Task: estimate the PBEsol (partly with r2SCAN force constants) + T-matrix and Boltzmann transport result for interstitial Na in β-Si3N4 (P63/m) (charge +1, no free-carrier scattering, 1e20 defects/cm³, averaged over directions) (remark: the same calculation in r2SCAN missed its lab check on dopants that give free carriers; the defect's scattering is probably a little low; this method makes the pure crystal's conductivity far too high; rough, as an atom is too loosely held to be harmonic).
Answer: 1/κ_defective − 1/κ_pristine at 300 K 2.0 m K/kW